## monoclinic HfO2 (space group P21/c), Al on Hf's site next to N on O's site
HSE06 results
remark: Al_Hf–N_O(+4) has rearranged away from the named sites
(+4/+3) CTL above the VBM: 0.91 eV
(+4/+3) CTL below the CBM: 4.78 eV

## La3Ni2B2N3 (space group I4/mmm), (110) surface, ending in half a plane of Ni over La3B2N3
r2SCAN results
outward shift δz of outer Ni atoms with respect to mid-slab: -0.28 Å

## CdZnSe2 (space group Cm), (11-3) surface, ending in CdZnSe2 over CdZnSe2, from the bulk band edges
r2SCAN+rVV10 results
conduction band minimum below the vacuum level: 4.63 eV

## Sc$_4$BBi$_2$ (space group I4/mmm), (101) slab, terminated by a half-occupied layer of Sc over Bi
r2SCAN results
outward shift δz of outer Sc atoms with respect to mid-slab: -0.07 Å

## Sr2VO4 (space group Pna21), (100) surface, ending in O over Sr, SrO, SrO, VO, O, O, VO, SrO, SrO, Sr, O, SrO2, V, O, O, V and SrO, from the bulk band edges
r2SCAN+U results
remark: The ionisation energy lies outside the usual range, so it may be wrong
ionization energy: 1.74 eV

## InP, pair made of Si on the In site and an In vacancy
HSE06 results
remark: Si_In–v_In can rearrange into a lower defect
(0/-1) CTL above the VBM: 0.44 eV
(0/-1) CTL below the CBM: 0.91 eV
(-1/-2) CTL above the VBM: 0.76 eV
(-1/-2) CTL below the CBM: 0.60 eV

## tetragonal Mo$_2$N, single copper impurity atom
r2SCAN results
remark: it replaces Mo
solution energy E$_{sol}$ at solute saturation: 0.85 eV
solute misfit volume: -0.8 Å³ per solute atom

## HfSiO$_4$ (space group I4$_1$/amd), Si vacancy
r2SCAN results
remark: v_Si(-4) may not be converged; v_Si can rearrange into a lower defect
metastable (-3/-4) CTL above the VBM: 2.11 eV

## Ti$_2$Mo$_2$C$_3$ (space group C2/m), (100) slab, terminated by a half-occupied layer of C over TiMo
r2SCAN results
outward shift δz of outer C atoms with respect to mid-slab: -0.11 Å

## AgZn$_3$GaS$_5$ (space group P1), (021) slab, terminated by AgZn$_3$GaS$_4$ over S, from the bulk band edges
r2SCAN results
conduction band minimum below the vacuum level: 3.88 eV

## InGaZnO$_4$ (space group P2/m), pair made of Hf on the In site and a Zn vacancy, chemically ordered alloy
r2SCAN results
remark: the host may rearrange around Hf_In–v_Zn(+1)
metastable (+1/0) CTL above the VBM: -0.21 eV

## Rb$_2$Se$_2$O$_7$ (space group C2/c), neutral O vacancy, 8f site at (0.17, 0.48, 0.93), O-rich conditions
r2SCAN results
unrelaxed defect formation energy: 0.93 eV
change in total magnetic moment: 0.0 Bohr magnetons

## LaFe$_{12}$B$_6$ (space group R$\bar{3}$m), (10$\bar{1}$1) slab, terminated by La over 2 Fe and, on the other side, terminated by 2 Fe over Fe
r2SCAN results
average surface energy of the two slab faces: 2.15 J/m^2
tensile surface stress averaged over both faces and all in-plane directions: 0.5 N/m

## Ti$_5$SeTe$_3$ (space group I4/m), disordered solid solution
r2SCAN results
volume: 22.3 Å3/atom

## rhombohedral Bi$_2$Se$_3$, Se self-interstitial, defect formation energy minimized over growth conditions
r2SCAN+rVV10 with HSE06 band edges results
formation energy ΔE$_f$ with the Fermi level at the center of the bandgap: 1.41 eV

## ThPS (space group P4/nmm), (100) surface, ending in half a plane of ThPS over ThPS
r2SCAN results
outward shift δz of outer Th atoms with respect to mid-slab: -0.33 Å
outward shift δz of outer P atoms with respect to mid-slab: 0.15 Å
outward shift δz of outer S atoms with respect to mid-slab: -0.06 Å